compound & space group & functional & remark & highest optical phonon frequency at Γ [cm^-1] \\
\hline
Zn3Ir2Y & P6/mmm & PET-OMAD-S (machine-learned potential) & without LO-TO splitting & 276 \\